Computed values

Within r2SCAN, A15 Nb3Te is found to have an average volume per atom of 18 A^3/atom.

MnCo3Al4 [P4/mmm] was studied in PET-OMat-S (machine-learned potential), where its average volume per atom equals 12 A^3/atom.

rhombohedral Na5LiO6 [R32, No. 155] was studied in PBEsol, where its average volume per atom equals 12 A^3/atom.

Within r2SCAN+D3(BJ), V2SeS3N6Cl4 [P1] is found to have an average volume per atom of 18 A^3/atom.